First-principles data

orthorhombic (Pca2_1) Hf0.5Zr0.5O2(001) ferroelectric capacitor with W(110) electrodes at zero bias, 8 cation planes, ordered alloy film, bcc W strained in-plane to the film, monodomain with abrupt interfaces, P from cubic fluorite, top electrode's first atomic layer swapped entirely for Ru, down-polarized (away from the top interface) / RPBE on r²SCAN+rVV10 geometries (remark: not checked against measurements) / E⊥ in the film (normal to the film plane, negative if opposing P): 0.5 MV/cm
SH-containing Ge_3≡Ge dangling-bond site near the HfO2/Ge(001) interface, 0.6 Å from the bottom HfO2/Ge(001) interface (interface 2), on the Ge side / r²SCAN (remark: one site in one model; shallow levels aren't counted; a lower structure may be missing; the passivant also bonds to other atoms; includes a wider rearrangement of the stack; a nearby site is lower; a lower state of another sort isn't counted; its depth differs with its charge) / stable charge state throughout the Ge band gap: 0.00 e
orthorhombic platinum germanide Pt3Ge2 [Cmcm] / r²SCAN (remark: not checked against measurements; the lattice has imaginary phonons at 295 K in one or more functionals) / product of bulk resistivity and electron mean free path for current along a, with constant mean free path: 9.17 ×10⁻¹⁶ Ω m² / resistivity–mean free path product for transport along b, constant-λ approximation: 16.6 ×10⁻¹⁶ Ω m² / product of bulk resistivity and electron mean free path for current along c, with constant mean free path: 16.4 ×10⁻¹⁶ Ω m² / direction-averaged ρ₀λ product (constant mean free path approximation): 13.0 ×10⁻¹⁶ Ω m²
gas-phase dissociative ionization e⁻ + SeCl(OSiMe3) → SeCl⁺ + OSiMe3 + 2 e⁻ / r²SCAN-D4//ωB97X-D3(BJ) (remark: not checked against measurements) / minimum energy thermochemically required for the reaction at 0 K: 11.94 eV
bare tetragonal SrTiO3(001), TiO2-ended, ordered monolayer of the sulfonic acid C12H26O3S (R-SO3H → RSO3* + H*, R = dodecyl, H* on a surface anion) / optB88-vdW on rev-vdW-DF2 geometries (remark: not checked against measurements; a small difference, which magnifies errors) / ΔE_rxn per additional molecule for a coverage change from 2.20 to 3.30 nm⁻² (exothermic if negative): -4.6 eV / ΔE_rxn per additional molecule for a coverage change from 3.30 to 4.95 nm⁻² (exothermic if negative): -2.2 eV
H3PO4-induced cleavage of the Sn-O bond in the Sn(OH)3-OGa(OH)2(H2O) cluster model of an In, Ga, Zn or Sn oxide (e.g. IGZO or ITO), in aqueous solution, with 3 extra explicit water molecules and 1 M etchant, route where the new group first attaches to the metal / B3LYP-D4/C-PCM (remark: this method missed its lab check; a lower path may exist; the metal has fewer neighbors than in many solids, so may react far more easily than its film; the metal may hold too few waters; ωB97M-V's barriers on metals are below measured ones; forms with a further bridge, which can be much lower, were left out) / ΔG(lower → upper point) at T = 25 °C using the barrier-determining pair from ωB97M-V: 55.9 kJ mol⁻¹
the third transition state in the aqueous oxidation of the Si-H bond of SiF3-H by peracetic acid with HF, 3 further explicit waters, etchant at 1 mol/L, its parts already together, multistep oxidation; at this point: H-O forms, Si-H breaks and O-O breaks / ωB97M-V/SMD//B3LYP-D4 / WBI of the Si–H bond to the leaving group: 0.60 / IAO charge on the central Si atom: 1.80 e / charge of the departing H atom in the intrinsic atomic orbital basis: -0.22 e
outward diffusive transport of fluorine at the stepped (321)-oriented Mo surface, subsurface (up to 2.15 Å deep) → surface, most stable site of each, for the weakest-bound F at 10.8 atoms/nm² (6/cell), others still adsorbed / RPBE on rescaled rev-vdW-DF2 geometries (remark: not checked against measurements; a lower route may have been missed) / Ea (overall, without ZPE): 0.28 eV
amorphous Ga-Zn-O with Ga:Zn = 2:1, O atom (bonded to 3 Ga; 2.80 Å from the defect) at an O vacancy (charge 0; the missing O was bonded to 2 Ga and 1 Zn; nearest metals Ga at 1.4 Å, Ga at 1.5 Å, Zn at 2.1 Å, Zn at 3.1 Å and Ga at 3.1 Å) / r²SCAN (remark: such values missed their lab check; a learned potential made the glass) / ¹⁷O C_Q: 5.63 MHz / quadrupolar asymmetry parameter ηQ: 0.33
Sr-doped, O-deficient tetragonal Hf0.5Zr0.5O2 (P42/nmc) with Sr on 6.25% of cation sites and compensating vacancies on 3.12% of O sites, Hf15Zr15Sr2O62 SQS supercell, one configuration, matched to the polar phase's (001) plane at +2% biaxial strain, own lowest-energy orientation / LDA (remark: the same calculation in r2SCAN+rVV10 missed its lab check; the tetragonal cell is distorted, and is tetragonal only on average) / mean static dielectric constant at fixed strain: 30.3 / static relative permittivity perpendicular to the film plane, strain held fixed, 4-fold axis lying in the plane: 33.7 / lowest principal static κ at fixed strain: 25.3 / middle principal static relative permittivity at fixed strain: 29.7 / largest principal low-frequency dielectric constant, clamped (fixed strain): 36.0
2H-tungsten disulfide [P6_3/mmc], chlorine dopant on a sulfur site, net magnetization 0 μB (q = +1), 1 μB (q = 0) / HISS (remark: the carrier changes its orbital on the way; such barriers missed their lab check, and real ones can be far lower) / classical hole capture barrier at charge 0 from the configuration coordinate diagram: 0.25 eV
amorphous In-Zn-O with In:Zn = 2:1, O atom (neighbours In at 2.11 Å (which has 5 O), In at 2.17 Å (6 O), In at 2.26 Å (5 O), Zn at 2.27 Å (5 O)), undefected host, quenched structure no. 5 / r²SCAN ΔSCF (remark: not checked against measurements; a learned potential made the glass) / O 1s core-level binding energy shift relative to the O average in the defect-free film: -0.21 eV
α-quartz silica [P3_221], oxygen divacancy, overall spin moment 1 μB when the defect charge is +1, 0 μB when it is 0, metastable arrangement when it is +1 / HISS (remark: one charge is never the lowest (negative U); this method missed its lab check) / ε(+1/0) − Ev: 2.25 eV / donor ionization energy (+1/0): 6.73 eV
cyclo[CH2CH2CH2CH2CH2CH2CHCH]* → cyclo[CH2CH2CH2CHCH2CH2CHCH]* + H* on the Al/Cu-terminated η2-CuAl(001) surface (axes b < c < a) / harmonic transition-state theory on optB88-vdW//rev-vdW-DF2 (remark: the same calculation in rev-vdW-DF2 missed its lab check on barriers) / log₁₀ of the forward rate constant kf (s⁻¹) at 200 °C: -8.2 / log₁₀ of the forward rate constant kf (s⁻¹) at 300 °C: -4.3 / log₁₀ of the forward rate constant kf (s⁻¹) at 400 °C: -1.5 / 300 °C reverse rate constant per site at unit coverages, log10(k/s⁻¹): -1.6 / log10 of the reaction probability per incident gas molecule at 300 °C: -9.2
amorphous In-Ga-Zn-O (In:Ga:Zn = 4:1:1), O atom (bonded to 2 In, 1 Ga and 1 Zn; 2.66 Å from the defect) at interstitial H (charge +1; as a hydroxyl; nearest metals Zn at 2.4 Å, Zn at 2.5 Å, In at 2.6 Å, Ga at 2.6 Å and Ga at 2.8 Å) / LAK on r²SCAN geometries (remark: such values missed their lab check; a learned potential made the glass) / ¹⁷O C_Q: 2.34 MHz
β-Si3N4(0001) with 6.0 NH2/nm² and 6.0 NH/nm², band of the Mo-N stretch of N bonded to Mo and Si (mixed with the Si-N stretch of N bonded to Mo and Si; twist of NH2 bonded to two Si; one mode per cell) at the reacting site before the step N-MoF5* + NH3 → N-MoF4(NH2)* + HF (earlier: MoF6 binds at N-H and loses F as HF; one surface proton had also moved), in-plane cell area of 1.5 nm² / GGA-PBEsol (remark: not checked against measurements; rough, from few k-points) / IIR per cell (in-plane, x + y): 44 km/mol
amorphous In-Ga-Zn oxide (In:Ga:Zn = 1:3:6), O atom (bonded to 1 In, 1 Ga and 1 Zn; 3.14 Å from the defect) at an O vacancy holding one H (charge +1; as H on metal; the missing O was bonded to 1 In, 1 Ga and 2 Zn; nearest metals Zn at 1.9 Å, Zn at 2.0 Å, Ga at 2.4 Å, In at 2.4 Å and Zn at 2.9 Å) / r²SCAN (remark: not checked against measurements; a learned potential made the glass; without the cell's charged background, about 0.2 eV higher per unit of positive charge; with the core hole its sign may differ) / initial-state chemical shift of the O 1s binding energy from its mean in the defect-free film: -0.10 eV / initial-state O 1s core-level binding energy shift relative to the same atom in the defect-free structure: 0.04 eV
reaction Rh(MeCp)(chd)* + H* → Rh(chd)* + MeCpH* on Rh(100), MeCpH: 1-methylcyclopentadiene, chd: 1,3-cyclohexadiene / harmonic transition-state theory on RPBE//rev-vdW-DF2 (remark: the path may rise further; only an estimate, as no saddle converged) / 300 °C reverse rate constant per site at unit coverages, log10(k/s⁻¹): 1.4
aqueous-phase oxidation of In(OH)2(H2O)-AsH2 (a model cluster for InAs) with H2O2 at the In-As bond, with 2 extra water molecules treated explicitly, 1 mol L⁻¹ etchant, oxidation via a multistep mechanism / r²SCAN-D4/SMD//B3LYP-D4 (remark: this method missed its lab check; the metal has fewer neighbors than in many solids, so may react far more easily than its film; the metal may hold too few waters; ωB97M-V's barriers on metals are below measured ones) / overall free-energy barrier ΔG‡ (25 °C, largest climb from the reactants or any earlier minimum): 73.4 kJ mol⁻¹ / log10 of the reaction rate per bond in 1/s from the Eyring equation at 25 °C with 1 M etchant: -0.1
monoclinic gallium oxide, cadmium dopant on a gallium site, 1×10²⁰ defects per cm³ on octahedral gallium sites, each of charge -1, ignoring scattering by free electrons and holes, mean over crystal directions / HSE06 (partly with r²SCAN force constants) + T-matrix and Boltzmann transport (remark: the same calculation in r2SCAN missed its lab check on dopants that give free carriers; the defect's scattering is probably a little low) / lattice thermal conductivity κL at room temperature including only the force-constant perturbation of the defect: 14.6 W/(m·K)
one adsorbed Al atom at a B-type step (triangular microfacet) of Al(111) with an alternating Al–Co step edge / r²SCAN+rVV10 (remark: this method missed its lab check on barriers; the adatom is metastable, as it's lower once it enters or rearranges the surface; the slab's magnetism may be an artefact; the clean slab's structure differs between functionals; the added element's arrangement is assumed) / hop barrier on the terrace at the top of the step: 0.163 eV / activation energy for hopping down over the step edge, starting at the upper edge: 0.130 eV / Ehrlich–Schwoebel barrier for hopping (step-descent saddle energy minus terrace saddle energy): -0.033 eV / Eex for descent of the step (from the upper edge): 0.130 eV / Ehrlich–Schwoebel barrier for exchange (step-descent saddle energy minus terrace saddle energy): -0.033 eV
gas-phase dissociative electron attachment e⁻ + MgCp(OSiMe3) → MgCp⁻ + OSiMe3 / PBE0-D3(BJ)//ωB97X-D3(BJ) (remark: not checked against measurements) / minimum energy thermochemically required for the reaction at 0 K: 3.85 eV
alpha-Al2O3 [R-3c], C on O's site next to interstitial H, net spin 0 μB at charge +1 and 1 μB at charge 0 / HSE06 + one-dimensional multiphonon theory (remark: a lower electronic state was found; one vibration describes it poorly; depends on where the coupling is taken; such values missed their lab check badly, and real capture can be far faster) / direct nonradiative multiphonon hole capture cross section at room temperature, initial charge state 0: 2.1e-16 cm² / direct nonradiative multiphonon hole capture cross section at T = 150 K, initial charge state 0: 2.7e-16 cm² / direct nonradiative multiphonon hole capture cross section at T = 450 K, initial charge state 0: 2.1e-16 cm² / direct multiphonon rate coefficient for hole capture at room temperature into the defect with initial charge q = 0: 1.7e-09 cm³/s / Ea of the hole-capture cross-section σp(T) around 300 K (initial charge state q = 0): 0.00 eV
clean (001) face of TiSi2 in the C54 structure, C atom (bonded to H and 2 C, and to Ti of the surface; one of 4 alike) of intact adsorbed HfCp(NMe2)3, adsorbed at an areal density of 0.64/nm² / PBEsol ΔSCF on r²SCAN+rVV10 geometries (remark: its lab check passed, but had no case like this; the thin slab distorts; the surface is metastable, as it has a lower form; partly dissociated, with a bond stretched by over 18%; at best metastable, as a reacted form is lower) / C 1s binding energy (referenced to the Fermi level, calibrated to one measured line): 284.62 eV
amorphous InGaZnO4 cooled from the melt at 3 K/ps, In atom (with a share of the trapped electrons; neighbours O at 2.22, 2.27, 2.34 and 2.39 Å; H at 2.12 Å; nearest metal In at 2.84 Å; 1.73 Å from the defect) at an O vacancy holding one H (charge -1; as H on metal; the missing O was bonded to 2 In and 2 Zn; nearest metals In at 1.7 Å, Zn at 1.9 Å, In at 2.1 Å, Zn at 2.4 Å and Ga at 3.4 Å) / HSE06 on r²SCAN geometries (remark: such values missed their lab check, which had only other elements; a learned potential made the glass; it may ionize in a larger cell; metals trap two of the electrons, and in HSE06 such forms are almost never as stable as charge +1; the sign means little, as η is near 1) / ¹¹⁵In NMR quadrupolar coupling parameter C_Q: -210 MHz / quadrupolar asymmetry parameter ηQ: 0.91
hydroxylated monoclinic HfO2(-111), with 2.3 terminal OH and 2.3 bridging OH per nm², band of the C-H stretch of CH3 bonded to C (the lower in wavenumber of 2 such; one mode per cell) at the reacting site after the step O-H* + AlEt3 → O-AlEt2* + C2H6, 1.3 nm² cell / r²SCAN+rVV10 (remark: the product may have lower forms) / average interatomic distance in the bonds that stretch: 1.103 angstrom / bond-projected interatomic force constant in Cartesian coordinates: 26.6 eV/Å²
bulk CuCl2 [C2/m], etch reaction CuCl2(s) + Htfac(g) → CuCl(tfac)(g) + HCl(g) (tfac = trifluoroacetylacetonate) / RPBE//r²SCAN+rVV10 (remark: only r2SCAN+rVV10 has a lab check's verdict) / overall reaction energy, normalized per atom removed: 0.49 eV
amorphous In-Ga-O with In:Ga = 1:5, O atom (bonded to 3 Ga; 3.35 Å from the defect) at interstitial H (charge -1; as a hydroxyl; nearest metals Ga at 2.6 Å, Ga at 2.7 Å, Ga at 2.8 Å, Ga at 2.9 Å and Ga at 3.0 Å) / LAK on r²SCAN geometries (remark: such values missed their lab check; a learned potential made the glass; metals trap two of the electrons, and in HSE06 such forms are almost never as stable as charge +1; includes a lasting rearrangement of the glass) / ¹⁷O C_Q: 3.33 MHz
1L In2Se2Te (α-In2Se3 prototype, bottom→top Se-In-Se-In-Te), AbBaC stacking (polar), lattice optimized for this stacking, energy zero at the polar form with the 4-fold metal below / GGA-PBEsol (remark: not checked against measurements; rough, as the gap is nearly or fully closed; the gap closes away from the polar form, so it's sensitive to the k-mesh) / energy relative to the polar form: 11.10 meV per 5-atom cell
layered hexagonal (held flat) AlN with Y on 25% of the cation sites, with the dopants filling adjacent basal planes in turn, stress-free, Al36Y12N48 cell / LDA (remark: not checked against measurements) / a: 3.564 angstrom / c lattice parameter: 4.219 angstrom
hexagonal tungsten carbide [P-6m2], chlorine interstitial defect, competing low-energy geometry, Cl_C plus the kicked-out C in an off-lattice position, Cl coordination: 6 W + 9 C, d(Cl–nearest ideal C site) = 0.05 Å / r²SCAN / lowest of the three local vibrational mode energies of Cl (host atoms fixed): 51 meV / second-lowest of the three local vibrational mode energies of Cl (host atoms fixed): 52 meV / ħω_max of the three Cl modes (fixed host): 53 meV
a-Hf2Si2O5N2, reaction Hf-O + HCl → Hf-Cl + H-O of one molecule with one Hf-O bond, at one 2.02 Å bond picked for a low transition state, with the attacked Hf bonded to 3 O and 2 N, and the leaving O to 1 Si and 1 Hf at an angle of 104° to the bond / PBE0-D3(BJ) on r²SCAN+rVV10 geometries (remark: a learned potential made the glass; the attacked bond doesn't fully break) / theoretical Γ-point band gap of the cell at the transition state: 4.97 eV / theoretical band gap Eg of the simulation cell (Γ point, product): 4.99 eV